crystal	case	method	remark	barrier height referenced to the adsorbed state [eV]	E_TS − E(separated reactants) [eV]	activation energy of the reverse reaction starting from the adsorbed products [eV]	overall barrier height, largest energy difference between any state and a later, higher one, counting desorption [eV]
hydroxylated (101) surface of α-cristobalite SiO2, 4.9 OH nm⁻², all single silanols	reaction O-GaCl2* + H → O-GaCl* + HCl (ligand's removal by a hydrogen atom; following O-H* + GaCl3 → O-GaCl2* + HCl; the grafted Ga is bonded to one O and one OH of the surface), surface supercell of 1.63 nm²	rev-vdW-DF2//r2SCAN+rVV10	not checked against measurements	0.16	0.07	0.76	0.37